DFT results

tetragonal InGaAl2Sb4 (102) surface (I-4); r2SCAN+rVV10; surface formation energy: 0.68 J/m2
hexagonal WMoSe4 (10-14) surface (P-6m2); r2SCAN+rVV10 (remark: may be polar); surface formation energy: 1.20 J/m2
triclinic NaPb2LaSnSe5 (2-10) surface (P1); DFT-r2SCAN; surface formation energy: 0.28 J/m2
tetragonal Ag2ZnGeTe4 (110) surface (I-4); r2SCAN+rVV10; surface formation energy: 0.56 J/m2